Simulation summary

When La2Au2AlInGa4 (#25) (m/n superlattice, m = 2, n = 2) is calculated with DFT-r2SCAN, the avg. distance from Al to its 4 NNs is 2.620 angstrom.
When AgAl2S3Br (#8) is calculated with DFT-HSE06, the avg. distance from Al to its 4 NNs is 2.272 angstrom.
When AlGaSSe2 (#25) (m/n superlattice, m = 2, n = 2) is calculated with DFT-HSE06, the avg. distance from Al to its 4 NNs is 2.378 angstrom.